Calculated properties

| crystal | case | functional | remark | result |
|---|---|---|---|---|
| abstraction reaction TaCl5 + GeH3 → TaCl4 + GeH3Cl in the gas phase | - | PBE0-D3(BJ)//ωB97X-D3(BJ) | the same calculation in ωB97M-V missed its lab check on activation energies; strong spin-orbit coupling is left out | Δ‡H at 298 K (doublet PES, referenced to separated reactants) -34.6 kJ/mol |
| gas-phase oxidative addition Ir(acac)(cod) + CH4 → IrH(acac)(CH3)(cod) | acac: acetylacetonate, cod: 1,5-cyclooctadiene | ωB97M-V//ωB97X-D3(BJ) | this method missed its lab check on activation energies | activation enthalpy at 298 K relative to the separated reactants on the singlet surface 126.4 kJ/mol |
| the gas-phase abstraction Ga(C2H5)3 + CF3 → Ga(C2H4)(C2H5)2 + CHF3 | - | PW6B95-D3(BJ)//ωB97X-D3(BJ) | the same calculation in ωB97M-V missed its lab check on activation energies | Δ‡H at 298 K (doublet PES, referenced to separated reactants) 15.2 kJ/mol |
| MoF5I + HI → MoF4I2 + HF (gas-phase protonolysis) | - | PBE0-D3(BJ)//ωB97X-D3(BJ) | the same calculation in ωB97M-V missed its lab check on activation energies | activation enthalpy at 298 K relative to the separated reactants on the singlet surface 75.4 kJ/mol |
| the gas-phase abstraction Ir(Me-amd)(CO)2 + H → Ir(CH3NC(CH2)NCH3)(CO)2 + H2 | Me-amd: N,N'-dimethylacetamidinate | ωB97M-V//ωB97X-D3(BJ) | this method missed its lab check on activation energies | Δ‡H at 298 K (doublet PES, referenced to separated reactants) 32.7 kJ/mol |
| WBr5 + H2O2 → W(OOH)Br4 + HBr (gas-phase protonolysis) | - | ωB97M-V//ωB97X-D3(BJ) | this method missed its lab check on activation energies; strong spin-orbit coupling is left out | Δ‡H at 298 K (doublet PES, referenced to separated reactants) 15.8 kJ/mol |
| the gas-phase protolysis Ta(NH2)2Cl3 + NH3 → Ta(NH2)3Cl2 + HCl | - | CCSD(T)//ωB97X-D3(BJ) | the same calculation in ωB97M-V missed its lab check on activation energies; the saddle lies below the separated products; its basis overbinds saddles with such heavy atoms, so the barrier is probably too low | activation enthalpy at 298 K relative to the separated reactants on the singlet surface 37.4 kJ/mol |
| SnCl2F2 + HF → SnClF3 + HCl (gas-phase protonolysis) | - | PW6B95-D3(BJ)//ωB97X-D3(BJ) | the same calculation in ωB97M-V missed its lab check on activation energies | activation enthalpy at 298 K relative to the separated reactants on the singlet surface 52.5 kJ/mol |
| gas-phase reaction MoOCl4 + Si(OCH3)(OSiH3)3 → Mo(OSi(OSiH3)3)(CH3O)Cl4 | second reactant: a molecular model of a methoxy group; surface modeled: silica | ωB97M-V//ωB97X-D3(BJ) (ωB97X-V for some structures) | not checked against measurements | activation enthalpy at 298 K relative to the separated reactants on the singlet surface 64.7 kJ/mol |
| gas-phase abstraction W((CH3)3CN)2(N(CH3)2)2 + OH → W(CH3C(CH2)(CH3)N)((CH3)3CN)(N(CH3)2)2 + H2O | - | PBE0-D3(BJ)//ωB97X-D3(BJ) | the same calculation in ωB97M-V missed its lab check on activation energies | Δ‡H at 298 K (doublet PES, referenced to separated reactants) -28.8 kJ/mol |
| the gas-phase protolysis Pt(CH3)2(cod) + H2O2 → Pt(CH3)(OOH)(cod) + CH4 | cod: 1,5-cyclooctadiene | PBE0-D3(BJ)//ωB97X-D3(BJ) | the same calculation in ωB97M-V missed its lab check on activation energies | activation enthalpy at 298 K relative to the separated reactants on the singlet surface 100.2 kJ/mol |
| Sn(CH3)4 + HI → Sn(CH3)3I + CH4 (gas-phase protonolysis) | - | PW6B95-D3(BJ)//ωB97X-D3(BJ) | the same calculation in ωB97M-V missed its lab check on activation energies | activation enthalpy at 298 K relative to the separated reactants on the singlet surface 72.6 kJ/mol |
| metathesis reaction GeH(CH2CH3)3 + Zn(C2H5)2 → Ge(CH2CH3)4 + ZnH(C2H5) in the gas phase | - | PBE0-D3(BJ)//ωB97X-D3(BJ) | not checked against measurements | activation enthalpy at 298 K relative to the separated reactants on the singlet surface 128.5 kJ/mol |
| SnClF3 + HF → SnF4 + HCl (gas-phase protonolysis) | - | PW6B95-D3(BJ)//ωB97X-D3(BJ) | the same calculation in ωB97M-V missed its lab check on activation energies | activation enthalpy at 298 K relative to the separated reactants on the singlet surface 50.2 kJ/mol |
| gas-phase oxidative addition Cu(acac) + N2H4 → Cu(acac)(NH2)2 | acac: acetylacetonate | ωB97M-V//ωB97X-D3(BJ) | this method missed its lab check on activation energies; spin-contaminated | activation enthalpy at 298 K relative to the separated reactants on the singlet surface 49.4 kJ/mol |
| the gas-phase abstraction Mo(PhMe)2 + CH3 → Mo(cyclo[C(CH2)CHCHCHCHCH])(PhMe) + CH4 | - | PW6B95-D3(BJ)//ωB97X-D3(BJ) | the same calculation in ωB97M-V missed its lab check on activation energies | Δ‡H at 298 K (doublet PES, referenced to separated reactants) 38.5 kJ/mol |
| metathesis reaction Ga(C2H5)3 + SiCl(CH3)3 → Ga(C2H5)2Cl + Si(CH2CH3)(CH3)3 in the gas phase | - | r2SCAN-D4//ωB97X-D3(BJ) | not checked against measurements | activation enthalpy at 298 K relative to the separated reactants on the singlet surface 102.5 kJ/mol |
| abstraction reaction SiCl(CH3)3 + GeH3 → Si(CH3)3 + GeH3Cl in the gas phase | - | PW6B95-D3(BJ)//ωB97X-D3(BJ) | the same calculation in ωB97M-V missed its lab check on activation energies | Δ‡H at 298 K (doublet PES, referenced to separated reactants) 99.3 kJ/mol |
| gas-phase abstraction Co(EtCp)2 + CH3 → Co(cyclo[C(CH2CH2)CHCHCHCH])(EtCp) + CH4 | - | r2SCAN-D4//ωB97X-D3(BJ) | the same calculation in ωB97M-V missed its lab check on activation energies | enthalpy barrier at 298 K with respect to the free reactants on the triplet potential energy surface 37.2 kJ/mol |
| the gas-phase protolysis TaH(CH3O)4 + H2 → TaH2(CH3O)3 + CH3OH | - | PW6B95-D3(BJ)//ωB97X-D3(BJ) | the same calculation in ωB97M-V missed its lab check on activation energies; the saddle lies below the separated products | activation enthalpy at 298 K relative to the separated reactants on the singlet surface 122.3 kJ/mol |
| Ti(CH3)Cl3 + CH3CH(CH3)OH → Ti(CH3CH(CH3)O)Cl3 + CH4 (protonolysis, gas phase) | - | PW6B95-D3(BJ)//ωB97X-D3(BJ) | the same calculation in ωB97M-V missed its lab check on activation energies | activation enthalpy at 298 K relative to the separated reactants on the singlet surface 28.5 kJ/mol |
| reaction VCl4(g) + SiHCl3(g) → V(SiCl3)Cl3(g) + HCl(g) | - | PBE0-D3(BJ)//ωB97X-D3(BJ) | not checked against measurements; spin-contaminated | Δ‡H at 298 K (doublet PES, referenced to separated reactants) 157.1 kJ/mol |
| gas-phase Rh(C2H4)(acac) + HF oxidative addition yielding RhH(C2H4)(acac)F | acac: acetylacetonate | PW6B95-D3(BJ)//ωB97X-D3(BJ) | the same calculation in ωB97M-V missed its lab check on activation energies | activation enthalpy at 298 K relative to the separated reactants on the singlet surface 13.1 kJ/mol |
| gas-phase abstraction Ir(cod)Cp + H → Ir(cyclo[CH2CH2CHCHCH2CHCHCH])Cp + H2 | cod: 1,5-cyclooctadiene | ωB97M-V//ωB97X-D3(BJ) | this method missed its lab check on activation energies | Δ‡H at 298 K (doublet PES, referenced to separated reactants) 15.9 kJ/mol |
| metathesis reaction Ga(CH3)3 + GeH4 → GaH(CH3)2 + GeH3CH3 in the gas phase | - | ωB97M-V//ωB97X-D3(BJ) | not checked against measurements | activation enthalpy at 298 K relative to the separated reactants on the singlet surface 134.5 kJ/mol |
| the gas-phase addition MoOCl4 + H2S → Mo(OH)(SH)Cl4 | - | r2SCAN-D4//ωB97X-D3(BJ) | not checked against measurements | activation enthalpy at 298 K relative to the separated reactants on the singlet surface 102.3 kJ/mol |
| the gas-phase abstraction CuCl + GeH3 → Cu + GeH3Cl | - | PW6B95-D3(BJ)//ωB97X-D3(BJ) | the same calculation in ωB97M-V missed its lab check on activation energies | Δ‡H at 298 K (doublet PES, referenced to separated reactants) -49.1 kJ/mol |
| gas-phase reaction Mo((CH3)3CN)2(N(CH3)2)2 + SiH3OH → Mo((CH3)3CN)2(N(CH3)2)(OSiH3) + HN(CH3)2 | second reactant: a molecular model of a lone silanol, in its smallest model; surface modeled: silica | r2SCAN-D4//ωB97X-D3(BJ) | not checked against measurements | activation enthalpy at 298 K relative to the separated reactants on the singlet surface -21.5 kJ/mol |
| gas-phase oxidative addition RhCp + HF → RhHCpF | - | r2SCAN-D4//ωB97X-D3(BJ) | the same calculation in ωB97M-V missed its lab check on activation energies | activation enthalpy at 298 K relative to the separated reactants on the singlet surface -18.1 kJ/mol |
| the gas-phase reaction Hf(MeCp)2(CH3)2 + Si(OH)(CH3)(OSiH3)2 → Hf(OSi(CH3)(OSiH3)2)(MeCp)(CH3)2 + MeCpH | second reactant: a molecular model of a silanol beside a methyl; surface modeled: a low-k organosilicate; MeCpH: 1-methylcyclopentadiene | r2SCAN-D4//ωB97X-D3(BJ) | not checked against measurements; part of the path wasn't followed, so the barrier may be higher | activation enthalpy at 298 K relative to the separated reactants on the singlet surface 35.1 kJ/mol |
| metathesis reaction SiF2(CH2CH3)2 + Zn(C2H5)2 → SiF(CH2CH3)3 + Zn(C2H5)F in the gas phase | - | r2SCAN-D4//ωB97X-D3(BJ) | not checked against measurements | activation enthalpy at 298 K relative to the separated reactants on the singlet surface 99.1 kJ/mol |
| TaH2Cl3 + H2 → TaH3Cl2 + HCl (gas-phase protonolysis) | - | CCSD(T)//ωB97X-D3(BJ) | the same calculation in ωB97M-V missed its lab check on activation energies; the saddle lies below the separated products; its basis overbinds saddles with such heavy atoms, so the barrier is probably too low | activation enthalpy at 298 K relative to the separated reactants on the singlet surface 126.2 kJ/mol |